{"formula": "NbW3Se7Te", "sg": "P3m1, trigonal", "case": "neutral missing W atom (v_{W}) (site 2 of 3), 48-atom cell, chemical potentials of the pure elements", "xc": "optB86b-vdW", "remark": "doubtful: it includes the strain energy of another functional's geometry", "defect formation energy [eV]": 2.99}
{"formula": "La2RhNiB2N2", "sg": "P-4m2, tetragonal", "case": "neutral missing N atom (v_{N}), 32-atom cell, chemical potentials of the pure elements", "xc": "DFT (LDA)", "remark": "doubtful: it includes the strain energy of another functional's geometry", "defect formation energy [eV]": 3.64}